1. otherwise H-covered Si(110), band of the symmetric Si-Cl stretch of Cl bonded to Si (mixed with the Si-Si stretch of Si bonded to three Cl and Si; one mode per cell) at the reacting site after the step SiHCl3(g) → SiCl3* + H* (at two bonded surface atoms (bare Si and bare Si)), 1.3 nm² cell: rev-vdW-DF2 (remark: the product may have lower forms) harmonic frequency ω 507 1/cm
2. α-cristobalite SiO2(101) surface with 4.9 single silanol groups per nm², band of the bend of OH bonded to Si (mixed with the Si-O stretch of OH bonded to Si; the lower in wavenumber of 2 such; 3 modes per cell) at the reacting site before the step O-H* + Si(nPr)Cl3 → O-Si(nPr)Cl2* + HCl, 1.6 nm² cell: r2SCAN+rVV10 (remark: such values missed their lab check in r2SCAN+rVV10) intensity-weighted mean harmonic frequency 912 1/cm, harmonic vibrational frequency upon H-to-D isotopic substitution 779 1/cm